Calculated properties

V4MoC4 (space group I4/m) | DFT-r2SCAN | E_form -0.5 eV/atom
GaAl3As4 (space group P-43m) | r2SCAN's bands fitted to HSE06's (with spin-orbit coupling) | HSE06+SOC band gap of the bands used 1.80 eV
CaHf2N3 (space group No. 12) | r2SCAN, for the best-conducting or the mean polarisation | lowest plasmon energy for the most conductive or the average polarisation 2.07 eV
thallium monosulfide (TlS) (space group No. 225), (331) facet | DFT-r2SCAN | vacuum work function 4.4 eV